RPBE//r2SCAN+rVV10 predicts that the reaction 1/2 S2(g) → S(surface) on initially unpassivated aluminum (111) surface with sulfur adsorbed to an areal density of 7.3 atoms/nm² (0.83 nm² slab cell) (remark: r2SCAN+rVV10 missed its lab check; a rebuilt layer, which a real surface needn't reach) has a coverage-averaged reaction energy, 0 → this coverage of -2.03 eV and an average ΔE of reaction over the coverage range from 4.8 per nm² to the present coverage of -1.94 eV.

HSE06-D3//r2SCAN+rVV10 gives HfCl4 adsorbed on Si0.5Ge0.5(100)-(2×1), with one H on each dimer atom (coverage 0.82 per nm², intact) (remark: not checked against measurements; one random arrangement of the alloy) an energy of adsorption, negative when adsorption is favorable of -0.75 eV.

r2SCAN meta-GGA predicts that an O atom (bonded to 2 In and 1 Ga; 3.91 Å from the defect) at an O vacancy holding two H (charge 0; as two H on metals; the missing O was bonded to 2 In, 1 Ga and 1 Zn; nearest metals Ga at 2.1 Å, In at 2.2 Å, Zn at 2.3 Å, In at 2.5 Å and Zn at 3.2 Å) in amorphous InGaZnO4 (remark: such values missed their lab check; a learned potential made the glass; the sign means little, as η is near 1) has a NQCC C_Q for ¹⁷O of 3.86 MHz and a quadrupole asymmetry parameter η of 0.91.

rev-vdW-DF2 predicts that CH3C(ads) → CH3(ads) + C(ads) on Ir(111) (remark: not checked against measurements) has a reaction energy with each species adsorbed separately of 0.97 eV.

transition-state theory on PBEsol gives a single W adatom on S-covered Ru(0001) (θ_S = 0.25 ML) (remark: not checked against measurements; the added element's arrangement is assumed; the prefactor is assumed, and may be tenfold off) a single-path hopping rate in the most favorable direction at 25 °C of 0.00029 s⁻¹, a single-path hopping rate in the most favorable direction at 100 °C of 0.70 s⁻¹, a single-path hopping rate in the most favorable direction at 250 °C of 5400 s⁻¹ and a single-path hopping rate in the most favorable direction at 400 °C of 820000 s⁻¹.

HSE06 on r2SCAN+rVV10 geometries gives Zr dopant on the Hf site at the 180° (010) domain wall in orthorhombic Pca2_1 HfO2 (with the tetragonal pattern reversed and the polar layers in register, which is locally Pbca, at +1% biaxial strain across the polar axis, charge 0, defect at (0, 0, 0) of the non-polar parent's cell, one defect per 53 Å² of wall) (remark: not checked against measurements) a defect–domain-wall binding energy (positive = attractive) of 0.000 eV and an absolute domain-to-domain energy difference of the defect of 0.000 eV.

ωB97M-V/C-PCM//B3LYP-D4 gives the aqueous reaction H2O + SiH(OH)(GeH3)2 → SiH(OH)2(GeH3) + GeH4 (undissociated molecules at 1 mol/L in pure water, no explicit solvent) (remark: checked against only a few measurements) a ΔG_rxn at 25 °C of -99.6 kJ/mol.

scalar-relativistic LDA gives the oxygen–arsenic neutral-atom pair in isolation (lowest electronic state found, head-on collision, vs. center-of-mass energy) (remark: not checked against measurements) an apsis of the collision at 1 eV of 1.239 Å, an apsis of the collision at 3 eV of 1.208 Å, an apsis of the collision at 10 eV of 1.130 Å, an apsis of the collision at 30 eV of 1.004 Å, an apsis of the collision at 100 eV of 0.812 Å and an apsis of the collision at 300 eV of 0.600 Å.

PBEsol ΔSCF on r2SCAN+rVV10 geometries predicts that a C atom (in C2H3O; bonded to O and C, and to Ni of the surface) of reacted acetic acid (split into C2H3O (on Al and Ni) and OH (on Al and Ni)) on clean NiAl(110) (surface concentration Γ = 1.08 nm⁻²) (remark: not checked against measurements; other products may be lower) has a binding-energy shift ΔEB of the C 1s level from that of C bound to 2 O and one C in gaseous AcOH after addition of the adsorbate-free surface's work function φ of -4.99 eV.

LAK + a wind-force scattering model gives the migration of a lattice Ru atom into a neighboring V_Ru site in Ru2Si in Pnma (migration path of length 2.76 Å and fractional vector [-0.18, -0.5, -0.22], initial site Ru 4c with closest neighbor Si at 2.45 Å, final site Ru 4c with closest neighbor Si at 2.44 Å) (remark: the same calculation in r2SCAN missed its lab check; its sign is often wrong in transition metals) an electron-wind coefficient K = Z*_wind ρ for current along the jump (negative for a push along the electron flow) of 34 micro-ohm cm.

transition-state theory on HSE06-D3(BJ)//r2SCAN+rVV10 predicts that the reaction [C2H5O]* + MoOCl4 → Cl* + [C2H5O]MoOCl3 at a full inhibitor layer of ethanol (bound by EtOH + OH* → C2H5O* + H2O; 3.4 per nm²) on amorphous SiO2 with 4.1 OH per nm² (1.45 nm² cell, gas at 10 Pa) (remark: not checked against measurements; an unconfirmed saddle; one patch of a glass that a learned potential made; the slab has a lower form; with estimated vibrations) has a log10 of net reaction events per site per second at 250 °C, disregarding competing reactions of -5.5, a log10 of net reaction events per site per second at 400 °C, disregarding competing reactions of -4.5 and a log10 of net reaction events per site per second at 550 °C, disregarding competing reactions of -3.9.

r2SCAN on r2SCAN+rVV10 geometries gives an N atom (in C4H11HfN2; bonded to 2 C and Hf, and to Hf of the surface; N-C 1.46 to 1.48 Å, N-Hf 2.15 Å, N-surface Hf 2.27 Å) of the adsorbed product of the step O-Hf(NMe2)3* → O-Hf(NMe2)(NMeCH2)* + HNMe2 (earlier: Hf(NMe2)4 binds at O-H and loses NMe2 as HNMe2) on hydroxylated monoclinic HfO2(-111) surface (2.3 terminal OH/nm², 2.3 bridging OH/nm²) (surface concentration Γ = 0.76 nm⁻²) (remark: the product may have lower forms) a ground-state q_Bader(N) of -1.29 e, a final-state partial charge on N from Bader analysis, including the charge of the core hole of -1.20 e and a core-hole-induced increase in the adsorbate's Bader electron count (overestimates CT) of 0.27.